First-principles data

Compound  Space group  System  Functional  Remark  Result
Cd2Hg2SSe2Te  Pm  -  PBE+D3  doubtful: it includes the strain energy of another functional's geometry  energy of mixing from CdHgSSe and CdHgTeSe in the R3m structure 8.275 meV/atom
Cd5SSe2Te2  R3m  (11-20) surface plane, 4.5 Å thin film  PET-MAD-S 1.6 (machine-learned potential)  -  surface energy 0.26 J/m²